Computed values

* MgZnSi2O6 in C2/c: DFT-r2SCAN E above hull 5 meV/atom, cohesive energy Ec 5.73 eV atom⁻¹, ρ 3.69 g/cc
* CaAgGa in #44: DFT-r2SCAN bare intraband plasma frequency ħω_p 4.06 eV, lowest of the three principal unscreened plasma energies 2.94 eV, first (lowest) plasmon energy 11.76 eV, localised surface plasmon Q factor (−ε1/ε2) for 633 nm light 0.29, solar absorptance αs (opaque) 39 %, daylight transmittance of a 10 nm film 23 %
* YAl2Si2 in P-3m1: DFT-r2SCAN resistivity–mean free path product along the worst axis 105 ×10⁻¹⁶ Ω m²
* Zr₂AlSi₃ in #38: DFT-r2SCAN stiffness coefficient c44 102 GPa, stiffness coefficient c55 98.6 GPa, stiffness coefficient c66 139 GPa
* CsYPuI6 in P312: r²SCAN+rVV10 basal-plane hole effective mass 36 mₑ
* CsRh3S5 in C2/m: DFT-r2SCAN cesium 5p occupation number per atom 5.9, normalized first moment of the occupied Cs 5p projected density of states about the VBM -9.17 eV, rhodium 4d occupation number per atom 7.8, normalized first moment of the occupied Rh 4d projected density of states about the VBM -2.89 eV, sulfur 3p occupation number per atom 4.5, normalized first moment of the occupied S 3p projected density of states about the VBM -3.84 eV
* Sc₄GeAs₂P in #10: DFT-r2SCAN mean atomic volume 20.2 A^3/atom
* Y₄Au₅In in #123: DFT-r2SCAN mean atomic volume 22.5 A^3/atom
* TaNi₅Zn₂ in #139: DFT-r2SCAN stiffness coefficient c11 287 GPa, stiffness coefficient c12 155 GPa, stiffness coefficient c13 164 GPa, stiffness coefficient c33 261 GPa, stiffness coefficient c44 132 GPa, stiffness coefficient c66 125 GPa
* NdCdPO in R-3m: DFT-HSE06 (remark: 4f levels left out) computed Eg (direct) 2.02 eV
* GdCu₂InO₄ in #164: DFT-r2SCAN TCW -34 K
* Ni₅AlSe₈ in #216: DFT-r2SCAN stiffness coefficient c11 113 GPa, stiffness coefficient c12 66.5 GPa, stiffness coefficient c44 45.2 GPa
* ScAuGa5 in P4/mmm: DFT-r2SCAN ⟨q_Bader⟩(Sc) 1.44 e, ⟨q_Bader⟩(Au) -1.15 e, ⟨q_Bader⟩(Ga) -0.06 e
* Sr₂ScGaSe₅ in #36: r²SCAN+rVV10 average electron effective mass 0.36 mₑ
* CaTiIr₂Si in #119: DFT-r2SCAN resistivity–mean free path product along the worst axis 15.9 ×10⁻¹⁶ Ω m²
* Sc₄GaSbN in #63: DFT-r2SCAN mean atomic volume 19.4 A^3/atom
* CsAgGa2Br8 in P-3: r²SCAN+rVV10 shifted to the HSE06 gap RI at 589 nm (polarization ⊥ c) 1.93, refractive index n in the crystallographic c direction at λ = 589 nm 1.92
* lizardite (Mg₃Si₂O₅(OH)₄) in #157: r²SCAN + spin-orbit coupling r2SCAN gap with SOC 5.08 eV
* Na₂CuAlAs₂ in #72: DFT-r2SCAN Cu quadrupolar coupling magnitude 2.60 MHz, highest nuclear quadrupole resonance frequency of copper 1.32 MHz, electric field gradient Vzz at Al -0.30 ×10²¹ V/m², asymmetry parameter η of the Al EFG tensor 0.38, Al quadrupolar coupling magnitude 1.05 MHz, highest nuclear quadrupole resonance frequency of aluminum 0.307 MHz
* Ni2PdS4 in Fd-3m: DFT-r2SCAN slope of ln(magnetic moment) vs. ln(volume) 8.14, incompressibility K 120 GPa
* h-Fe₃O₄ in #63: r²SCAN+U band gap pressure coefficient -10.0 meV/GPa, computed band gap volume deformation potential 1.97 eV, computed change in the smallest direct energy gap per unit volumetric strain 1.89 eV, slope of ln(magnetic moment) vs. ln(volume) 0.08, incompressibility K 196 GPa [measured: Fe3O4 (Fd-3m): bulk modulus 182 GPa]
* CaTi₄Rh₅ in #123: DFT-r2SCAN plasma energy 3.01 eV, square root of the mean-square Fermi velocity 2.72 ×10⁵ m/s, ρ0 × λ 16.5 ×10⁻¹⁶ Ω m², minimum plasma frequency 1.53 eV, largest principal value of ωp 3.52 eV, resistivity–mean free path product along the best axis 12.1 ×10⁻¹⁶ Ω m²
* C₁₀H₇NO₂ in #2: r²SCAN+rVV10 carbon 2p occupation number per atom 2.6, normalized first moment of the occupied C 2p projected density of states about the VBM -5.00 eV, hydrogen 1s occupation number per atom 0.7, normalized first moment of the occupied H 1s projected density of states about the VBM -5.86 eV, oxygen 2p occupation number per atom 4.4, normalized first moment of the occupied O 2p projected density of states about the VBM -4.73 eV
* K₂SbF₅ in #63: DFT-r2SCAN ⟨q_Bader⟩(K) 0.91 e, ⟨q_Bader⟩(Sb) 2.18 e, ⟨q_Bader⟩(F) -0.80 e